Simulation summary

PBEsol predicts that AuPd2Zn [I4/mmm] has a direction-averaged ρλ of 11.81 10⁻¹⁶ Ω m², a bulk resistivity × MFP, basal plane of 14.19 10⁻¹⁶ Ω m², a ρλ figure of merit for c-axis transport of 8.855 10⁻¹⁶ Ω m², a Voigt-Reuss-Hill Poisson ratio ν_VRH of 0.390, a polycrystalline longitudinal sound velocity of 4.177 km/s and a v_t (polycrystal) of 1.775 km/s.
r2SCAN gives TaW3Mo4 [Pmmm] (+1.5% biaxial strain in the (100) plane) a unit cell dimension a of 3.150 Å, a unit-cell parameter b of 4.549 Å, a unit cell dimension c of 9.104 Å, a crystal density of 14.21 g/cc, a mean NN distance of 2.750 Å and a shortest W–X distance (X in the first shell) of 2.730 Å.